{"compound": "CaCuGa6", "space_group": "P4/mmm", "method": "r2SCAN+rVV10", "shear modulus [GPa]": 28, "Young's modulus [GPa]": 75}
{"compound": "MgZn2TeSe2", "space_group": "I-4m2", "method": "r2SCAN+rVV10", "shear modulus [GPa]": 23, "Young's modulus [GPa]": 61}
{"compound": "MgCdGe2N4", "space_group": "Pc", "method": "r2SCAN+rVV10", "shear modulus [GPa]": 83, "Young's modulus [GPa]": 214}
{"compound": "Sc8Hf6N9 (scandium hafnium nitride)", "space_group": "R3m", "method": "r²SCAN", "shear modulus [GPa]": 109, "Young's modulus [GPa]": 269}
{"compound": "La4Bi2O9 (lanthanum bismuth oxide)", "space_group": "P1", "method": "r²SCAN", "shear modulus [GPa]": 24, "Young's modulus [GPa]": 63}
{"compound": "LaPrHo2Sb2Se2", "space_group": "I4/mmm", "method": "PBEsol", "shear modulus [GPa]": 40, "Young's modulus [GPa]": 100}
{"compound": "HgCd2ZnO4 (mercury cadmium zinc oxide)", "space_group": "P1", "method": "r²SCAN", "shear modulus [GPa]": 20, "Young's modulus [GPa]": 56}
{"compound": "Rh3In5AlTe (rhodium indium aluminum telluride)", "space_group": "Fmm2", "method": "PBEsol", "shear modulus [GPa]": 47, "Young's modulus [GPa]": 122}
{"compound": "YAlN2 (yttrium aluminum nitride)", "space_group": "Pnma", "method": "r²SCAN", "shear modulus [GPa]": 113, "Young's modulus [GPa]": 279}
{"compound": "ZrRu6AlC2 (zirconium ruthenium aluminum carbide)", "space_group": "P4/mmm", "method": "r²SCAN", "shear modulus [GPa]": 163, "Young's modulus [GPa]": 408}
{"compound": "BaSr2La3Te6", "space_group": "P4/mmm", "method": "r2SCAN+rVV10", "shear modulus [GPa]": 26, "Young's modulus [GPa]": 66}
{"compound": "verneite (Na2Ca3Al2F14)", "method": "r²SCAN", "shear modulus [GPa]": 29, "Young's modulus [GPa]": 76}